Calculated properties

Compound, Space group, Case, Functional, Remark, Result
sapphire (Al2O3), -, "carbon interstitial, charge -2, no free-carrier scattering, averaged over directions", PBEsol (partly with r²SCAN force constants) + T-matrix and Boltzmann transport, the same calculation in r2SCAN missed its lab check on dopants that give free carriers; the defect's scattering is probably a little low, "lattice thermal conductivity κ_L (300 K, 1e17 defects/cm³) 36.4 W/mK; κ_ph (T = 300 K, n_def = 1 × 10¹⁸ cm⁻³) 36.3 W/mK; k_L (300 K, defect conc. 1e19 cm⁻³) 34.6 W/mK; lattice thermal conductivity (LTC) with 1 × 10^20 defects/cm^3 at T = 300 K 25.6 W/mK; lattice part of the thermal conductivity at 300 K with 1 × 10²¹ defects per cm³ 11.8 W/mK"
bixbyite In2O3, Ia-3, "C on O's site next to F on O's site, charge 0, spin 1/2, about C1 symmetry, nucleus: O with 4 In at 2.13 to 2.22 Å, 3.42 Å from the atom with the most spin", HSE06, this charge is never the stable one, N_p↑ − N_p↓ in the atom's PAW sphere 0.025 electrons
bare Mo(110), -, "band of the bend of SiH bonded to four Mo (2 modes per cell) at the reacting site after the step SiH2* → SiH* + H* (earlier: SiH4 dissociates at its bond to H, then the fragment gives H to the face), 1.1 nm² cell", r²SCAN+rVV10, such values missed their lab check in r2SCAN+rVV10; the product may have lower forms, intensity-weighted mean harmonic frequency 469 cm-1; harmonic frequency with H replaced by D 339 cm-1
the reaction Ru(chd)(CO)3* + O* → Ru(CO)3* + cyclo[CH(O)CH2CH2CHCHCH]* on Ru(10-15), -, "chd: 1,3-cyclohexadiene", harmonic transition-state theory on rev-vdW-DF2, "this method missed its lab check on barriers; the barrier may be far too high, as the path may not begin at the reactant's lowest pose; only an estimate, as no saddle converged", "log10 k_fwd (s⁻¹ per site, unit coverages) at 200 °C -16.7; log10 k_fwd (s⁻¹ per site, unit coverages) at 300 °C -11.2; log10 k_fwd (s⁻¹ per site, unit coverages) at 400 °C -7.4"